DFT results

With rev-vdW-DF2//r²SCAN+rVV10, we obtain for the reaction O-Si(OEt)3* + H2O → O-Si(OH)(OEt)2* + EtOH (co-reactant's ligand exchange; following O-H* + Si(OEt)4 → O-Si(OEt)3* + EtOH; the grafted Si is bonded to one O of the surface) on α-cristobalite SiO2(101) with 4.9 single silanols per nm² (1.63 nm² cell) (remark: r2SCAN+rVV10 missed its lab check on barriers; a higher saddle may lie on the way; the saddle covers only part of the step) a barrier height referenced to the adsorbed state of 1.26 eV, a transition state energy with respect to the isolated reactants of 0.56 eV and a backward barrier from the adsorbed products of 0.55 eV.

With ωB97M-V//r²SCAN+rVV10, we obtain for the reaction GeH4(g) + H* → GeH3* + H2(g) (exchange with a surface group; the molecule's Ge atom gives one of its own H atoms to the leaving group, and takes the surface's) at a surface Si atom on Si(110) surface with H termination (1.25 nm² simulation cell) (remark: not checked against measurements) a barrier height referenced to the adsorbed state of 2.24 eV, a transition state energy with respect to the isolated reactants of 2.05 eV, a backward barrier from the adsorbed products of 2.28 eV and an overall energy barrier including desorption (largest rise from any state to a later one) of 2.24 eV.